With r²SCAN+rVV10, we obtain for a surface Ru atom (bonded to 4 H and 9 Ru; 0.1 Å above the adsorbate-free surface's top heavy atom) beside intact adsorbed NH2 on ruthenium (0001) bearing a complete H adlayer in the fcc positions (coverage 0.99 per nm²) (remark: at best metastable, as a reacted form is lower; a bond of the surface opens) a smallest bonded Ru–H distance of 1.60 Å, a largest bond length d(Ru–H) of 1.81 Å, a shortest Ru–Ru bond length of 2.72 Å and a longest Ru–Ru bond length of 2.73 Å.